{"compound": "amorphous-phase InGaZnO4", "system": "O atom (of a hydroxyl; neighbours Zn at 1.99 Å (which has 4 O), Zn at 2.04 Å (6 O), In at 2.15 Å (6 O); H at 1.007 Å; 1.01 Å from the defect) at interstitial H (charge +1; as a hydroxyl; nearest metals Zn at 2.3 Å, Zn at 2.3 Å, Zn at 2.6 Å, Zn at 2.6 Å and In at 2.8 Å)", "method": "r2SCAN", "remark": "not checked against measurements; a learned potential made the glass; without the cell's charged background, about 0.2 eV higher per unit of positive charge; with the core hole its sign may differ", "O 1s binding energy shift in the initial-state approximation, relative to the O mean in the pristine film [eV]": 0.39, "initial-state oxygen 1s core-electron binding energy minus that of the same atom without the defect [eV]": 0.85}